Computed values

Ge3Si5 [Pmm2], neutral Ge vacancy (site 3 of 3), 32-atom cell; DFT (PBEsol); mean outward shift of the defect site's first shell of neighbours -0.321 Å; largest shift of a host atom 0.408 Å
ordered Ge<sub>0.5</sub>Si<sub>0.5</sub>O<sub>2</sub> [#65], neutral V<sub>Ge</sub>, 24-atom supercell at +2% (001) epitaxial strain, {001} in tetragonal indexing; DFT (PBEsol); mean outward shift of the defect site's first shell of neighbours 0.085 Å; largest shift of a host atom 0.146 Å
half-Heusler titanium nickel stannide, neutral V<sub>Ti</sub>, calculated in a cell of 24 atoms; DFT (PBEsol); mean outward shift of the defect site's first shell of neighbours 0.053 Å; largest shift of a host atom 0.053 Å
MgAl<sub>2</sub> [#164], neutral Al<sub>Mg</sub>, calculated in a cell of 27 atoms; DFT-LDA; mean outward shift of the defect site's first shell of neighbours -0.026 Å; largest shift of a host atom 0.028 Å
ordered Ga<sub>0.8</sub>Al<sub>0.2</sub>As [#82], neutral V<sub>As</sub> (next to 1 Al and 3 Ga), calculated in a cell of 30 atoms; DFT (PBE); mean outward shift of the defect site's first shell of neighbours -0.223 Å; largest shift of a host atom 0.540 Å
HfSn<sub>3</sub>O<sub>8</sub> [#65], neutral Hf<sub>Sn</sub> (site 1 of 2), calculated in a cell of 24 atoms; DFT (PBE); mean outward shift of the defect site's first shell of neighbours 0.003 Å; largest shift of a host atom 0.013 Å
cubic cesium hexabromostannate(IV), neutral V<sub>Br</sub>, calculated in a cell of 36 atoms; DFT (PBEsol); mean outward shift of the defect site's first shell of neighbours 0.203 Å; largest shift of a host atom 0.203 Å
ordered RuGe<sub>0.25</sub>Si<sub>0.75</sub> [#146], neutral Ge<sub>Ru</sub> (next to 1 Ge, 6 Ru and 6 Si), calculated in a cell of 32 atoms; DFT (PBEsol); mean outward shift of the defect site's first shell of neighbours 0.025 Å; largest shift of a host atom 0.234 Å
Co2NiSi6 [P-3m1], neutral Ni-on-Si antisite (next to 1 Co and 3 Ni), 36-atom cell; DFT (PBEsol); mean outward shift of the defect site's first shell of neighbours 0.071 Å; largest shift of a host atom 0.074 Å
CoNi<sub>2</sub>Si<sub>6</sub> [#164], neutral Si<sub>Ni</sub>, calculated in a cell of 36 atoms; DFT (PBEsol); mean outward shift of the defect site's first shell of neighbours 0.096 Å; largest shift of a host atom 0.104 Å
Zr<sub>3</sub>NbC<sub>4</sub> [#166], neutral V<sub>Zr</sub> (site 1 of 2), calculated in a cell of 32 atoms; DFT (PBE); mean outward shift of the defect site's first shell of neighbours 0.080 Å; largest shift of a host atom 0.088 Å
ThCr2Si2-type BaRu<sub>2</sub>As<sub>2</sub> [#139], neutral V<sub>Ru</sub>, calculated in a cell of 25 atoms; DFT (PBE); mean outward shift of the defect site's first shell of neighbours -0.141 Å; largest shift of a host atom 0.150 Å